Computed values

Compound & System & Functional & Remark & Result \\
\hline
breaking of the silicon–silicon bond in SiH₃-SiH₃ (a molecular model of silicon) by the HF₂⁻ ion in water & 1 further explicit water, etchant at 1 mol/L, associative path & LC-ωPBE-D3(BJ)/SMD//B3LYP-D4 & this method missed its lab check; in ωB97M-V/SMD it lies below a neighboring minimum, so is no barrier from that side; the vibrations don't confirm a saddle; with so few waters the separated reactants lie too high, so the etchant seems too reactive & free energy of the Si–F bond-forming transition state TS1 relative to the isolated reactants at 25 °C 68.4 kJ/mol \\
the product complex of the gas-phase ligand exchange Rh(CH2CHCH2)3 + GeH4 → RhH(CH2CHCH2)2 + GeH3CH2CHCH2 & singlet & ωB97X-D3(BJ) & - & S_rel (298 K, 1 bar, separated reactants as zero) -149.4 J/(mol K); Hirshfeld partial charge summed over the first reactant's atoms 0.01 e \\